Computed values

With HSE06, we obtain for Fe3Cu4 [R3, rhombohedral] (biaxial ε_∥ = +1.5%, (10-10) plane) a net magnetization of 1.31 μB per atom. Calculations on Ge2SiN4 [I-42d, tetragonal] (ε = +2% along [001], all other strain components zero) with PET-OMAD-S (machine-learned potential) yield an E(ε) − E(0) of 3.883 meV atom⁻¹ and a uniaxial stress (tension positive) of 5.773 GPa. With PBEsol, we obtain for B2Al5P7 [R3m, rhombohedral] (at 8 gigapascals) a volume of 16.6 Å3/atom. With PBEsol, we obtain for LaVGeN [P4/nmm] (on the lattice of LaNiGeN) an electronic density of states near the Fermi level (within about 0.2 eV) of 0.530 states/eV per atom. Calculations on Li5HF4 [R-3m] with PBEsol yield an average electron effective mass of 0.73 mₑ. With r2SCAN+D3(BJ), we obtain for Al2CF2 [R-3m, rhombohedral] (remark: doubtful) a direction-averaged hole mass m_h (harmonic mean) of 0.546 mₑ. With PBEsol, we obtain for Pd3AuSn2Sb6 [R-3, rhombohedral] a formation energy per atom of -0.29 eV/atom. With PBEsol, we obtain for Fe2Ni9As [P4/mmm, tetragonal] a lattice parameter a of 3.505 Å, a unit-cell parameter c of 10.53 Å, a mass density of 9.177 g/cc, a mean nearest-neighbour distance of 2.461 Å, a shortest Ni nearest-neighbour distance of 2.457 Å and a distance from nickel to the furthest atom in its first coordination sphere of 2.513 Å.